Formula & Theory & Remark & Result \\
\hline
Fm-3m lutetium monosulfide (100)/Pnma trinickel boride (011) interface & r2SCAN+rVV10 & - & work of separation 2.92 J/m²; shortest distance across 2.41 Å; contact potential -2.35 eV \\
P63/mmc lithium phosphide (10-10)/P63/mmc SrCuAs(10-12) interface, coincidence cell 3 & r2SCAN+rVV10 & - & work of separation 0.757 J/m²; shortest distance across 2.31 Å; interface dipole -0.829 eV \\
Fm-3m TiN(100) on P4/nmm LiOH(001) & r2SCAN+rVV10 & this method failed a lab check: work of separation & work of separation 0.567 J/m² \\
P4mm lead titanate (100)/P4mm barium titanate (100) interface & r2SCAN+rVV10 & - & work of separation 2.63 J/m²; shortest distance across 1.99 Å; interface dipole 3.14 eV \\